First-principles data

formula	symmetry	case	method	remark	result
Ag6Cu	Fmmm	-	PBEsol	-	volume 16 Å³ per atom
Ag2RaSe4Sn	I222	neutral selenium on the tin site, 32-atom cell	HSE06	-	calculated widest gap near the Fermi level 1.163 eV; calculated gap between filled and empty levels 1.163 eV
CaLaRh4In2	P-6m2	(11-20) surface, 6.8 Å film	HSE06	-	calculated band gap 0.0 eV
NbV2Ga2	-	(001) film, about 10 Å thick ({110} on the underlying tetragonal axes)	LDA	-	net magnetic moment 0.2 μB per atom
As3Ca4K4P	I4mm	-	LDA	doubtful: it includes the strain energy of another functional's geometry	energy of mixing from KCaAs and KCaP in the P4/nmm structure 0.595 meV/atom
Cd3MgS3Se2Zn	Cm	-	HSE06	-	density 4.513 g/cm³; mean distance to the nearest neighbour 2.478 Å; lattice constant a 13.75 Å; lattice constant b 4.129 Å; lattice constant c 10.15 Å; β of the conventional cell 119.6 °
LaMg2Pt2	I4/mmm	(100) face, 4.1 Å film	N12	doubtful: it includes the strain energy of another functional's geometry	surface energy 1.2 J/m²
Ag2Au3CuIn2	Cm	-	HSE06	-	density of states within about 0.2 eV of the Fermi level 0.236 states/eV per atom
Hf4S5Se3	P3m1	niobium at the hafnium position (site 2 of 4), 1 in 12	LDA	doubtful: the moment doesn't fit the electron count, so bands are partly filled on this k-mesh	net spin moment of the cell 0.610 μB; largest spin moment on one atom 0.281 μB
S2SeSn6Te3	C2/m	(010) face, 6.4 Å film	LAK	doubtful: it includes the strain energy of another functional's geometry	surface energy 0.3 J/m²
Zr3Pd4	R-3	Ni substituting for Pd (site 2 of 3), 1 in 16	AM05	-	density of states within about 0.4 eV of the Fermi level 0.821 states/eV per atom
Al3As2B3P4	P3m1	neutral arsenic vacancy (4-fold site), 48-atom cell, from the pure elements	PBEsol	-	formation energy 1.3 eV
TaW3	Immm	-	r²SCAN	-	density of states within about 0.2 eV of the Fermi level 0.349 states/eV per atom; mean Fermi velocity 7.899 10⁵ m/s
CdO4TiTl2	I-4	-	r²SCAN	-	onset of strong absorption (10 per μm) 2.884 eV; reflectance at 589 nm 18.04 %; refractive index at 589 nm 2.476; extinction coefficient at 589 nm 0.000; refractive index at 193 nm 2.197; extinction coefficient at 193 nm 1.405
Hf5Mo5Ge6	P321	neutral Mo vacancy (14-fold site), 32-atom cell, from the pure elements	optB88-vdW	doubtful: it includes the strain energy of another functional's geometry	formation energy 0.3 eV
marcasite-type ruthenium dinitride	-	(001) face, 5.3 Å film	PBEsol+DMFT	-	calculated band gap 0.0 eV
CrRh2	-	(010) film, about 14 Å thick ({10-10} on the underlying hexagonal axes), with Ni for the outermost Rh	BLYP	doubtful	work function 4.3 eV
Sc10Bi3Sb5Te2	Amm2	-	PET-OMat-S (machine-learned potential)	-	formation energy -0.9 eV per atom
HfMgO6Y2	P21/c	neutral magnesium vacancy, 40-atom cell, from the pure elements	PBEsol	-	formation energy 9.2 eV
Cs4O4Rh	C2/m	-	PBEsol	-	calculated band gap 0.3 eV
Cu2CdSnTe4	I-42m	Na substituting for Cu, 1 in 8	HSE06	doubtful: it includes the strain energy of another functional's geometry	substitution energy -0.7 eV
Ni3In	P63/mmc	As substituting for Ni, 1 in 18	HSE06	-	density of states within about 0.4 eV of the Fermi level 0.328 states/eV per atom; spin polarisation near the Fermi level -16.65 %; largest spin moment on one atom 0.810 μB
D019 SnTi3	P63/mmc	gallium at the tin position, 1 in 6	AM05	-	density of states within about 0.4 eV of the Fermi level 1.188 states/eV per atom
IrMg3Pt2Y3	P31m	neutral platinum on the magnesium site, 27-atom cell	HSE06	-	density of states within about 0.4 eV of the Fermi level 0.513 states/eV per atom
MoPd7	I4/mmm	(100) face, 5.8 Å film	r²SCAN	-	density of states within about 0.2 eV of the Fermi level 1.123 states/eV per atom
B20 NiSi	P213	Li substituting for Ni, 1 in 16	r²SCAN	-	substitution energy 1.1 eV
Se6Sn2Zr	-	neutral selenium on the tin site in a sheet, 36-atom cell, from the pure elements	HSE06	-	formation energy 1.8 eV
Cl6IrMgRb	P312	-	PBEsol	-	shear modulus (Hill average) 8.94 GPa; Young's modulus (Hill average) 23.31 GPa; elastic constant C11 40.82 GPa; elastic constant C12 16.13 GPa; elastic constant C13 12.26 GPa
Al7AsP6	R3m	neutral arsenic on the aluminum site (site 4 of 7), 56-atom cell	TASK	-	net spin moment of the cell 0.000 μB; largest spin moment on one atom 0.001 μB
Ni2AuSn	I4/mmm	Pb substituting for Sn, 1 in 8	vdW-DF-C09	doubtful: it includes the strain energy of another functional's geometry	substitution energy 1.1 eV
AgScTe2	P-421m	(001) face, 18.2 Å film	PBEsol	-	ionization potential 4.9 eV
HfRuNiZn	Pmmm	Ti substituting for Hf, 25% Ti	HSE06	-	density of states within about 0.4 eV of the Fermi level 0.183 states/eV per atom